At the ωB97M-V//ωB97X-D3(BJ) level, the gas-phase dissociation CrCp⁻ → Cr + Cp⁻ (remark: not checked against measurements) shows a D(0 K) of 1.52 eV.
At the r²SCAN+rVV10 level, the reaction O-H* + MoOF4 → O-MoOF3* + HF on amorphous HfO2 film surface with an areal OH density of 6.7/nm² (supercell area of 1.19 nm²) (remark: one patch of a glass that a learned potential made; the saddle covers only part of the step) shows a d_TS(H–F) of the bond formed in the reaction of 2.32 angstrom, a d_TS(Mo–O) of the bond formed in the reaction of 1.96 angstrom, a d_TS(O–H) of the bond cleaved in the reaction of 0.96 angstrom, a d_TS(Mo–F) of the bond cleaved in the reaction of 1.94 angstrom, a lower bound for the imaginary normal-mode frequency of the first-order saddle point of 269 cm-1 and a zero-point vibrational energy (ZPVE) correction to the transition-state energy vs separated reactants of -0.06 eV.
At the PW6B95-D3(BJ)//ωB97X-D3(BJ) level, the bimolecular gas-phase exchange RuF5 + Si2H6 → RuHF4 + SiH3SiH2F (remark: not checked against measurements) shows a ΔH‡ for the quartet channel at T = 298 K referenced to the isolated reactants of -60.9 kJ mol⁻¹.
According to r²SCAN on r²SCAN+rVV10 geometries, a surface O atom (bonded to H and Si, and to Zr of the adsorbate; 0.1 Å above the adsorbate-free surface's top heavy atom) beside the adsorbed product of the step O-H* + Zr(NMe2)4 → O-Zr(NMe2)3* + HNMe2 on α-cristobalite SiO2(101) with 4.9 Q³ silanols/nm² (at a coverage of 0.61/nm²) (remark: the product may have lower forms) has a Q_Bader of O (ground state) of -1.49 e and a QTAIM charge of O in the presence of the core hole, including the hole's charge of -1.04 e.
At the optB88-vdW//rev-vdW-DF2 level, the ALD surface step NH3* + Cl* → NH2* + HCl* on Rh(111) with 4.0 nm⁻² of preadsorbed Cl (A = 1.01 nm²) (remark: the same calculation in rev-vdW-DF2 missed its lab check on clean surfaces' barriers; only an estimate, as no saddle converged) shows a reaction barrier referenced to the separately adsorbed reactants of 1.68 eV.
At the r²SCAN+rVV10 level, the reaction Si-CH3 + H2 → Si-H + CH4 of one molecule with one Si-CH3 bond in amorphous hydrogenated silicon carbide (a-SiC:H) containing 42 at.% hydrogen (Si40C44H60 model) (at one 1.88 Å bond picked as typical, with the attacked Si bonded to 4 C, and the leaving C to 3 H and 1 Si at angles of 106°, 108° and 120° to the bond, with the molecule beside it, before it reacts) (remark: the glass is a bond-switching model) shows a net charge on the attacked Si by Bader partitioning of 2.78 e, a Bader charge on the leaving C atom of -0.73 e, a partial charge (Bader) on the attacking H of the molecule of 0.00 e and a Bader charge on the transferred H atom of -0.02 e.
At the harmonic transition-state theory on RPBE//rev-vdW-DF2 level, the reaction C2* → 2 C* on Si-terminated C54-TiSi2(111) shows a log10 of the forward rate coefficient in s⁻¹ at 200 °C of 1.8, a log10 of the forward rate coefficient in s⁻¹ at 300 °C of 3.7 and a log10 of the forward rate coefficient in s⁻¹ at 400 °C of 5.1.
At the DLPNO-CCSD(T)/CBS//B3LYP-D4 plus ωB97M-V/SMD solvation level, Si–Si bond rupture in aqueous medium with HF2⁻ as the etching species (silicon represented by the cluster SiH(SiH3)(OH)–SiH3) (3 additional explicit H₂O, etchant at 1 mol L⁻¹, alternative pathway (associative) rather than the lowest found) (remark: this method missed its lab check) shows a Gibbs free energy barrier at 25 °C (largest rise from the reactants or any preceding minimum) of 74.9 kJ mol⁻¹.